First-principles data

CoRh [P-6m2, #187] was studied in r²SCAN, where its magnetic moment per atom equals 1.38 μB per atom.

Within PBEsol, Li4Mn3NiO8 [R-3m] (remark: not the ground state; doubtful) is found to have a magnetic moment per atom of 0.56 μB per atom.

Within PBEsol, CuAg2Co3 [P3m1, #156] is found to have a magnetic moment per atom of 0.84 μB per atom.

PdPtNi2 [Pmmm, #47] was studied in RPBE, where its magnetic moment per atom equals 0.53 μB per atom.

chromium difluoride [P2_1/c, #14] was studied in HSEsol, where its magnetic moment per atom equals 1.33 μB per atom.

Within r²SCAN, an ultrathin sheet of FeCa2O3Cl (+2% biaxial strain in its plane) is found to have a magnetic moment per atom of 0.69 μB per atom.

FeMgO3 [R-3, #148] (-1% uniaxial strain along [0001]) was studied in PBEsol, where its magnetic moment per atom equals 0.40 μB per atom.

Within PBEsol, cupric fluoride [P4_2/mnm, #136] is found to have a magnetic moment per atom of 0.00 μB per atom.

Within LDA, Al3TiCo4 [Im-3m, #229] (on the lattice of Co4Al3Fe) is found to have a magnetic moment per atom of 0.00 μB per atom.

LaMn4Co3O12 [Im-3] was studied in r²SCAN, where its magnetic moment per atom equals 1.10 μB per atom.

Within optB88-vdW, Fe2ZnMgF10 [C2, #5] (remark: not the ground state) is found to have a magnetic moment per atom of 0.71 μB per atom.

NbTiO4 [P2_1, #4] was studied in PBE, where its magnetic moment per atom equals 0.17 μB per atom.

Within LAK, Co2PtPd [Pmmm] is found to have a magnetic moment per atom of 1.21 μB per atom.

Within PBE, ReNbS2Se2 [P3m1, #156] is found to have a magnetic moment per atom of 0.04 μB per atom.

Rh2AuAg [P2/m] (on the lattice of Pt2AuAg) was studied in AM05, where its magnetic moment per atom equals 0.00 μB per atom.

An ultrathin sheet of MnCdCl4 (+1.2% biaxial strain in its plane) was studied in PBE, where its magnetic moment per atom equals 0.83 μB per atom.

Cu2CrF6 [P42/mnm] was studied in PBE+U, where its magnetic moment per atom equals 0.44 μB per atom.

Within PBEsol, MnPt2Fe3 [P4/mmm, #123] (remark: doubtful) is found to have a magnetic moment per atom of 2.02 μB per atom.

Sr2CrSnO6 [Fm-3m] was studied in HSE06, where its magnetic moment per atom equals 0.20 μB per atom.

Within PBE+U, WCoCd2O6 [P2_1/c, #14] is found to have a magnetic moment per atom of 0.30 μB per atom.

PrSbTe [P4/nmm] was studied in PBE, where its magnetic moment per atom equals 0.65 μB per atom.

Within r²SCAN, Ba4CaV5O15 [P4/m] is found to have a magnetic moment per atom of 0.20 μB per atom.

Within PBE, Fe5Pt3Ni2 [P2/m] is found to have a magnetic moment per atom of 1.60 μB per atom.

Within MS2, FeTiLa2O6 [R-3, #148] (+1% biaxial strain in the (0001) plane) is found to have a magnetic moment per atom of 0.00 μB per atom.